1. Cr3Si-type Ti3Pt, pressure: 1.5 GPa: MEAM (force field) lowest Γ-point phonon frequency excluding acoustic modes (imaginary reported as negative) 107.5 cm-1
2. Ca2N2F (space group C2/c), on the lattice of Ba2N2F: PBEsol lowest Γ-point phonon frequency excluding acoustic modes (imaginary reported as negative) -25.19 cm-1
3. ZrWCoSi2 (space group I-4m2, No. 119), +3% (110) biaxial strain, out-of-plane dimension fixed: HSE06 lowest Γ-point phonon frequency excluding acoustic modes (imaginary reported as negative) 94.04 cm-1
4. ordered ZnS0.4Se0.2Te0.4 (space group R3m, No. 160), +1.5% [1-100] uniaxial strain: PBEsol lowest Γ-point phonon frequency excluding acoustic modes (imaginary reported as negative) 32.75 cm-1
5. InGa5P3Bi3 (space group P3m1, No. 156): PET-OMat-S (machine-learned potential) lowest Γ-point phonon frequency excluding acoustic modes (imaginary reported as negative) 21.05 cm-1
6. MoZn5 (space group Cmmm, No. 65): MACE-MPA-0 (machine-learned potential) lowest Γ-point phonon frequency excluding acoustic modes (imaginary reported as negative) 102.0 cm-1
7. TaNb2C (space group P6_3/mmc, No. 194): MACE-MPA-0 (machine-learned potential) lowest Γ-point phonon frequency excluding acoustic modes (imaginary reported as negative) -27.72 cm-1
8. YAl3N4 (space group I-42m, No. 121), cell parameters taken from YGa3N4: PBEsol lowest Γ-point phonon frequency excluding acoustic modes (imaginary reported as negative) 227.3 cm-1, relative permittivity ε_r (electronic contribution, averaged over directions) 5.747, orientationally averaged refractive index in the long-wavelength limit 2.397, optical anisotropy Δn (n_e − n_o) 0.012
9. AgAlCl3Br (space group P1, No. 1), cell parameters taken from AgGaCl3Br: r2SCAN lowest Γ-point phonon frequency excluding acoustic modes (imaginary reported as negative) 26.61 cm-1, relative permittivity ε_r (electronic contribution, averaged over directions) 2.719, orientationally averaged refractive index in the long-wavelength limit 1.649
10. Nb2MoAl (space group P42/mmc): PET-OMAD-S (machine-learned potential) lowest Γ-point phonon frequency excluding acoustic modes (imaginary reported as negative) 101.6 cm-1
11. Sc2AlN3 (space group I4/mmm), +2.25% uniaxial strain along [001], other dimensions held: PET-MAD-S 1.6 (machine-learned potential) lowest Γ-point phonon frequency excluding acoustic modes (imaginary reported as negative) 82.73 cm-1
12. Cs3AuO (space group Pm-3m, No. 221): LDA lowest Γ-point phonon frequency excluding acoustic modes (imaginary reported as negative) -62.90 cm-1
13. spinel ZnGa2O4 (space group Fd-3m, No. 227), +3% [110] uniaxial strain: GFN1-xTB (tight binding) lowest Γ-point phonon frequency excluding acoustic modes (imaginary reported as negative) 47.93 cm-1
14. ordered Si0.125Ge0.875 (space group P-4m2, No. 115), uniaxially strained by -3% along [110], zero transverse strain: PBEsol lowest Γ-point phonon frequency excluding acoustic modes (imaginary reported as negative) 64.64 cm-1
15. SrCuAs (space group P6_3/mmc, No. 194): r2SCAN lowest Γ-point phonon frequency excluding acoustic modes (imaginary reported as negative) 80.38 cm-1
16. KLaPbF6 (space group P3, No. 143): PBEsol lowest Γ-point phonon frequency excluding acoustic modes (imaginary reported as negative) 17.30 cm-1